Calculated properties

- CaCu₃O₄ in Cmmm, Sb at the Ca position, on 1 of 4 sublattice sites: DFT-r2SCAN length of lattice vector a 5.446 Å, b-axis length 10.90 Å, length of lattice vector c 3.333 Å, ⟨d_NN⟩ (dopant site, 8-fold coordination) 2.596 Å, ΔV/V (per-atom volumes) 3.014 %